According to hybrid DFT (HSE06), silicon-vacancy-assisted migration of silicon-site phosphorus in carborundum (SiC) (4H, 1+ charge state) (remark: The program warned of excitonic_instability at the lowest form or on the highest hop, so an electronic state may not be the lowest; At the highest saddle the closed shell isn't the lowest electronic state; If the spin changes on the way, to 2 unpaired electrons, the barrier in r2SCAN could be as low as 5.53 eV; If the spin changes on the way, to 2 unpaired electrons, the barrier in HSE06 could be as low as 6.24 eV; this method missed its lab check) has a migration barrier in the (0 0 1) plane of 6.96 eV.
According to DFT (r2SCAN), interstitial aluminum diffusion in hafnium(IV) oxide (HfO2) (polar orthorhombic, 1+ charge state) (remark: this method missed its lab check) has a migration energy Em parallel to [0 0 1] of 2.13 eV.